We ran HSE06 + SOC on the InₓGa₁₋ₓAs (x = 0.125)/InₓAl₁₋ₓP (x = 0.375) heterojunction (substrate: GaAs(001)) and found that its barrier height for electrons going from the first layer to the second layer is 0.196 eV, its barrier height for holes going from the first layer to the second layer is 0.856 eV, its calculated band gap E_g of the first layer is 1.09 eV and its calculated band gap E_g of the second layer is 2.14 eV.

We ran HSE06 + SOC on the In₀.₁₈₇₅Al₀.₄₃₇₅Ga₀.₃₇₅As/GaAs₁₋ₓPₓ (x = 0.1875) heterojunction (substrate: GaAs(001)) and found that its barrier height for electrons going from the first layer to the second layer is -0.119 eV, its barrier height for holes going from the first layer to the second layer is -0.112 eV, its calculated band gap E_g of the first layer is 1.69 eV and its calculated band gap E_g of the second layer is 1.46 eV.

When the AlP₁₋ₓSbₓ (x = 0.75)/AlSb heterojunction (substrate: AlP₀.₂₅Sb₀.₇₅(110)) is calculated with HSE06 + SOC, the barrier height for electrons going from the first layer to the second layer is -0.0138 eV, the barrier height for holes going from the first layer to the second layer is -0.340 eV, the calculated band gap E_g of the first layer is 1.37 eV and the calculated band gap E_g of the second layer is 1.01 eV.

When In0.1875Ga0.8125Sb/In0.25Al0.75As0.125Sb0.875 on InAs0.875Sb0.125(001) is calculated with HSE06 + SOC, the barrier height for electrons going from the first layer to the second layer is 0.632 eV, the barrier height for holes going from the first layer to the second layer is 0.391 eV, the calculated band gap E_g of the first layer is 0.404 eV and the calculated band gap E_g of the second layer is 1.43 eV.

We ran HSE06 + SOC on Ge/Si0.46875Ge0.53125 on Si0.75Ge0.25(001) and found that its barrier height for electrons going from the first layer to the second layer is -0.201 eV, its barrier height for holes going from the first layer to the second layer is 0.496 eV, its calculated band gap E_g of the first layer is 0.583 eV and its calculated band gap E_g of the second layer is 0.879 eV.

We ran HSE06 + SOC on the InₓGa₁₋ₓN (x = 0.3125)/In₀.₀₆₂₅Al₀.₁₂₅Ga₀.₈₁₂₅N heterojunction (substrate: ZnO(10−10)) and found that its barrier height for electrons going from the first layer to the second layer is 0.631 eV, its calculated band gap E_g of the first layer is 2.12 eV and its calculated band gap E_g of the second layer is 3.04 eV.

When the MgₓZn₁₋ₓO (x = 0.125)/CdₓZn₁₋ₓO (x = 0.1875) heterojunction (substrate: ZnO(0001)) is calculated with HSE06 + SOC, the barrier height for electrons going from the first layer to the second layer is -0.627 eV, the calculated band gap E_g of the first layer is 2.74 eV and the calculated band gap E_g of the second layer is 1.91 eV.

When the AlSb/AlAs₁₋ₓSbₓ (x = 0.8125) heterojunction (substrate: AlAs₀.₁₈₇₅Sb₀.₈₁₂₅(001)) is calculated with HSE06 + SOC, the barrier height for electrons going from the first layer to the second layer is -0.0487 eV, the barrier height for holes going from the first layer to the second layer is 0.145 eV, the calculated band gap E_g of the first layer is 1.40 eV and the calculated band gap E_g of the second layer is 1.49 eV.

When the MgS₁₋ₓTeₓ (x = 0.0625)/ZnSe heterojunction (substrate: GaAs(001)) is calculated with HSE06 + SOC, the barrier height for electrons going from the first layer to the second layer is -0.492 eV, the barrier height for holes going from the first layer to the second layer is -0.821 eV, the calculated band gap E_g of the first layer is 3.63 eV and the calculated band gap E_g of the second layer is 2.32 eV.

When the ZnₓCd₁₋ₓSe (x = 0.3125)/ZnₓMg₁₋ₓSe (x = 0.0625) heterojunction (substrate: InP(001)) is calculated with HSE06 + SOC, the barrier height for electrons going from the first layer to the second layer is 0.993 eV, the barrier height for holes going from the first layer to the second layer is 0.849 eV, the calculated band gap E_g of the first layer is 1.56 eV and the calculated band gap E_g of the second layer is 3.40 eV.

When GaSb/In0.625Al0.25Ga0.125As on GaSb(001) is calculated with HSE06 + SOC, the barrier height for electrons going from the first layer to the second layer is -0.603 eV, the barrier height for holes going from the first layer to the second layer is 0.588 eV, the calculated band gap E_g of the first layer is 0.589 eV and the calculated band gap E_g of the second layer is 0.575 eV.

We ran HSE06 + SOC on the ZnₓCd₁₋ₓSe (x = 0.1875)/Hg₀.₁₈₇₅Cd₀.₃₁₂₅Mg₀.₅S₀.₆₂₅Se₀.₃₇₅ heterojunction (substrate: Zn₀.₁₂₅Cd₀.₈₇₅Se(001)) and found that its barrier height for electrons going from the first layer to the second layer is 0.264 eV, its barrier height for holes going from the first layer to the second layer is 0.416 eV, its calculated band gap E_g of the first layer is 1.48 eV and its calculated band gap E_g of the second layer is 2.16 eV.

When InAs0.375P0.625/Zn0.3125Mg0.6875Se on InP(110) is calculated with HSE06 + SOC (remark: this method failed a lab check: barrier for electrons), the barrier height for electrons going from the first layer to the second layer is 0.667 eV.

We ran HSE06 + SOC on the AlₓGa₁₋ₓN (x = 0.3125)/AlₓGa₁₋ₓN (x = 0.4375) heterojunction (substrate: GaN(0001)) and found that its barrier height for electrons going from the first layer to the second layer is 0.167 eV, its calculated band gap E_g of the first layer is 3.80 eV and its calculated band gap E_g of the second layer is 4.00 eV.

When the BaₓCa₁₋ₓTiO₃ (x = 0.5)/CaHfₓTi₁₋ₓO₃ (x = 0.5) heterojunction (substrate: LaGaO₃(001)) is calculated with a dielectric-dependent hybrid + SOC (remark: this method failed a lab check: barrier for electrons), the barrier height for electrons going from the first layer to the second layer is 1.08 eV.

When the ZnₓCd₁₋ₓSe (x = 0.5)/ZnₓMg₁₋ₓSe (x = 0.5625) heterojunction (substrate: InP(001)) is calculated with HSE06 + SOC, the barrier height for electrons going from the first layer to the second layer is 0.614 eV, the barrier height for holes going from the first layer to the second layer is 0.280 eV, the calculated band gap E_g of the first layer is 1.75 eV and the calculated band gap E_g of the second layer is 2.64 eV.

When Hg0.5Cd0.5S/Hg0.375Zn0.625Se on Hg0.0625Cd0.9375S(001) is calculated with HSE06 + SOC, the barrier height for electrons going from the first layer to the second layer is 0.352 eV, the barrier height for holes going from the first layer to the second layer is -0.397 eV, the calculated band gap E_g of the first layer is 1.16 eV and the calculated band gap E_g of the second layer is 1.11 eV.

When the InₓGa₁₋ₓP (x = 0.5)/In₀.₈₁₂₅Al₀.₀₆₂₅Ga₀.₁₂₅P heterojunction (substrate: GaAs(001)) is calculated with HSE06 + SOC, the barrier height for electrons going from the first layer to the second layer is -0.210 eV, the barrier height for holes going from the first layer to the second layer is -0.0758 eV, the calculated band gap E_g of the first layer is 1.94 eV and the calculated band gap E_g of the second layer is 1.65 eV.

When the HgₓCd₁₋ₓS (x = 0.25)/InP heterojunction (substrate: InP(110)) is calculated with HSE06 + SOC (remark: this method failed a lab check: barrier for electrons), the barrier height for electrons going from the first layer to the second layer is 0.493 eV.

When InAs/AlSb on GaSb(001) is calculated with HSE06 + SOC, the barrier height for electrons going from the first layer to the second layer is 1.39 eV, the barrier height for holes going from the first layer to the second layer is -0.195 eV, the calculated band gap E_g of the first layer is 0.263 eV and the calculated band gap E_g of the second layer is 1.46 eV. As measured, the interface of AlSb with InAs has a conduction band offset of 1.35 eV (in size) and a valence band offset of 0.18 eV (AlSb's edge is the higher, (001) face).

When the GaAs/In₀.₁₈₇₅Al₀.₁₂₅Ga₀.₆₈₇₅As heterojunction (substrate: GaAs(001)) is calculated with HSE06 + SOC, the barrier height for electrons going from the first layer to the second layer is -0.0557 eV, the barrier height for holes going from the first layer to the second layer is -0.0191 eV, the calculated band gap E_g of the first layer is 1.30 eV and the calculated band gap E_g of the second layer is 1.23 eV.

When Ge/Si0.28125Ge0.59375Sn0.125 on Si0.28125Ge0.59375Sn0.125(001) is calculated with HSE06 + SOC, the barrier height for electrons going from the first layer to the second layer is 0.0446 eV, the barrier height for holes going from the first layer to the second layer is 0.122 eV, the calculated band gap E_g of the first layer is 0.621 eV and the calculated band gap E_g of the second layer is 0.788 eV.

We ran HSE06 + SOC on the ZnₓCd₁₋ₓSe (x = 0.375)/Zn₀.₃₇₅Cd₀.₁₈₇₅Mg₀.₄₃₇₅Se heterojunction (substrate: InP(001)) and found that its barrier height for electrons going from the first layer to the second layer is 0.552 eV, its barrier height for holes going from the first layer to the second layer is 0.350 eV, its calculated band gap E_g of the first layer is 1.62 eV and its calculated band gap E_g of the second layer is 2.52 eV.

We ran HSE06 + SOC on the In₀.₄₃₇₅Al₀.₃₇₅Ga₀.₁₈₇₅As/Al₀.₆₈₇₅Ga₀.₃₁₂₅As₀.₆₈₇₅Sb₀.₃₁₂₅ heterojunction (substrate: InP(001)) and found that its barrier height for electrons going from the first layer to the second layer is 0.493 eV, its barrier height for holes going from the first layer to the second layer is -0.189 eV, its calculated band gap E_g of the first layer is 1.20 eV and its calculated band gap E_g of the second layer is 1.50 eV.

We ran HSE06 + SOC on the AlₓGa₁₋ₓN (x = 0.9375)/AlₓGa₁₋ₓN (x = 0.375) heterojunction (substrate: AlN(0001)) and found that its barrier height for electrons going from the first layer to the second layer is -0.836 eV, its calculated band gap E_g of the first layer is 5.47 eV and its calculated band gap E_g of the second layer is 4.13 eV.

When MgS/MgSe on MgS0.5Se0.5(110) is calculated with HSE06 + SOC, the barrier height for electrons going from the first layer to the second layer is 0.0179 eV, the barrier height for holes going from the first layer to the second layer is -0.731 eV, the calculated band gap E_g of the first layer is 4.21 eV and the calculated band gap E_g of the second layer is 3.50 eV.

We ran HSE06 + SOC on Zn0.75Mg0.25Se/Ge on GaAs(110) (remark: this method failed a lab check: barrier for electrons) and found that its barrier height for electrons going from the first layer to the second layer is -0.124 eV.

We ran HSE06 + SOC on the InAs/In₀.₈₁₂₅Al₀.₁₂₅Ga₀.₀₆₂₅As heterojunction (substrate: GaSb(001)) and found that its barrier height for electrons going from the first layer to the second layer is 0.160 eV, its barrier height for holes going from the first layer to the second layer is 0.00790 eV, its calculated band gap E_g of the first layer is 0.263 eV and its calculated band gap E_g of the second layer is 0.430 eV.

We ran HSE06 + SOC on the MgS₁₋ₓTeₓ (x = 0.625)/MgTe heterojunction (substrate: Zn₀.₅Cd₀.₅Te(001)) and found that its barrier height for electrons going from the first layer to the second layer is 0.380 eV, its barrier height for holes going from the first layer to the second layer is -0.131 eV, its calculated band gap E_g of the first layer is 2.77 eV and its calculated band gap E_g of the second layer is 3.02 eV.

We ran HSE06 + SOC on the InₓGa₁₋ₓAs (x = 0.875)/In₀.₈₁₂₅Al₀.₁₈₇₅As₀.₈₇₅P₀.₁₂₅ heterojunction (substrate: InAs₀.₃₇₅P₀.₆₂₅(001)) and found that its barrier height for electrons going from the first layer to the second layer is 0.299 eV, its barrier height for holes going from the first layer to the second layer is 0.191 eV, its calculated band gap E_g of the first layer is 0.358 eV and its calculated band gap E_g of the second layer is 0.847 eV.

We ran a dielectric-dependent hybrid + SOC on the SrHfO₃/BaTiₓGe₁₋ₓO₃ (x = 0.75) heterojunction (substrate: LaScO₃(001)) (remark: this method failed a lab check: barrier for electrons) and found that its barrier height for electrons going from the first layer to the second layer is -2.42 eV.

When the ZnS₁₋ₓTeₓ (x = 0.5)/ZnTe heterojunction (substrate: InP(001)) is calculated with HSE06 + SOC, the barrier height for electrons going from the first layer to the second layer is 0.477 eV, the barrier height for holes going from the first layer to the second layer is -0.528 eV, the calculated band gap E_g of the first layer is 2.07 eV and the calculated band gap E_g of the second layer is 2.02 eV.